## ZnSc₆Se₅ (C2/m, no. 12)
HSE06 results
theoretical band gap: 0.0 eV

## FePa6Cl15 (I4/mmm)
HSE06 results
theoretical band gap: 1.0 eV

## SrNp₄O₁₂ (C2/m, no. 12)
r2SCAN results
theoretical band gap: 0.0 eV

## SrTiF₆ (strontium hexafluorotitanate) (R3̄, no. 148)
HSE06 results
theoretical band gap: 7.2 eV